When the Ir/GaP(110) interface with an interlayer of 2 atomic layers of Si is calculated with LDA, the electron barrier is 1.58 eV, the log10 of the density of mid-gap states is 13.55 per eV and cm² and the work of separation is 3.08 J/m². When the (010) face of LaRh₃Si₂ (lanthanum rhodium silicide) (Imma) is calculated with r2SCAN+rVV10, the surface energy is 2.17 J/m². We ran r2SCAN+rVV10 on the (001) surface of Ta2NbBi (I4/mmm) and found that its surface energy is 0.26 J/m². We ran r2SCAN+rVV10 on Tl₃AsS₃ (R3m) and found that its formation energy is -0.39 eV per atom.